With HSEsol, we obtain for Hf2PdNiSi4 in Pm, No. 6 a density of states within about 0.4 eV of the Fermi level of 0.365 states/eV per atom.

Calculations on the (11-20) surface of Cd2HgO3 in R-3m, No. 166 (d_slab = 3.4 Å) with hybrid DFT (HSE06) yield a mean distance to the nearest neighbour of 2.053 Å, a distance between the film's outermost nuclei of 2.061 Å and a shortest distance between two atoms of 1.956 Å.

With DFT-PBEsol, we obtain for the (11-20) surface of La2Ni2AsP in P-6m2, No. 187 (d_slab = 8.1 Å) a surface energy of 1.43 J/m².

Calculations on Zr2CuS4 in I41/amd with GFN1-xTB (tight binding) yield a density of states within about 0.4 eV of the Fermi level of 1.757 states/eV per atom.

With DFT-PBEsol, we obtain for Nb6FeAs2 in P-62m, No. 189 a volume of 16.2 Å³ per atom.

Calculations on the point defect Cu_Co (site 2 of 2) in Co3Pd in I4/mmm, No. 139 (4.17% Cu doping) with DFT (r2SCAN) yield a density of states within about 0.4 eV of the Fermi level of 0.760 states/eV per atom, a spin polarisation near the Fermi level of -67.45 %, a net spin moment of the cell of 46.8 μB and a largest spin moment on one atom of 2.103 μB.

With HISS, we obtain for the point defect Mg_Mo^{0} in MgMoRh2 in P4/mmm, No. 123 (calculated in a cell of 32 atoms) a density of states within about 0.4 eV of the Fermi level of 0.440 states/eV per atom.

Calculations on Ag5Cu4 in R3, No. 146 with PET-MAD-S 1.6 (machine-learned potential) yield a formation energy of 0.12 eV per atom.